First-principles data

With r²SCAN, we obtain for Sn2(SO4)3 [P-1] a calculated dE_g/d ln V of 0.27 eV and a calculated change in the smallest direct energy gap per unit volumetric strain of 0.12 eV.
Calculations on AuCrO4 [P21/m] with r²SCAN+U yield a calculated dE_g/d ln V of 0.15 eV and a calculated change in the smallest direct energy gap per unit volumetric strain of 0.09 eV.
With r²SCAN, we obtain for TeO2 [P-1] a calculated dE_g/d ln V of 1.07 eV and a calculated change in the smallest direct energy gap per unit volumetric strain of -0.43 eV.
With r²SCAN, we obtain for CuSnAsSe3 [P2_1/m] a calculated dE_g/d ln V of -0.48 eV and a calculated change in the smallest direct energy gap per unit volumetric strain of -1.03 eV.
With r²SCAN, we obtain for Sc7Cl10 [C2/m] a calculated dE_g/d ln V of 0.00 eV, a calculated change in the smallest direct energy gap per unit volumetric strain of -0.04 eV and a d ln μ/d ln V of the magnetic moment μ of 0.35.
Calculations on ordered Ag2Se0.5S0.5 [P4mm] with r²SCAN yield a calculated dE_g/d ln V of 5.83 eV and a calculated change in the smallest direct energy gap per unit volumetric strain of 1.93 eV.